{"compound": "ZrTiZn", "space_group": "I4mm", "method": "r2SCAN meta-GGA", "formation energy [eV per atom]": -0.17}